compound; symmetry; theory; elastic constant C13 [GPa]; elastic constant C33 [GPa]; elastic constant C44 [GPa]; Poisson's ratio (Hill average); longitudinal speed of sound in a polycrystal [km/s]; transverse speed of sound in a polycrystal [km/s]
BaSnWO6; P312; HSE; 46.93; 93.61; 28.76; 0.320; 4.719; 2.430